Calculated properties

1. Ti$_8$Fe$_3$Ag (P4/mmm, #123): PET-OMat-S (machine-learned potential) bulk modulus 133 GPa
2. Ge6STe5 (C2/m): MACE-MPA-0 (machine-learned potential) bulk modulus 50 GPa
3. CuAgSc$_2$S$_3$Te (Cm, #8): MACE-MPA-0+D3(BJ) (machine-learned potential) bulk modulus 47 GPa
4. Sn$_6$Ge$_5$Si$_5$ (P3m1, #156): GFN1-xTB (tight binding) bulk modulus 62 GPa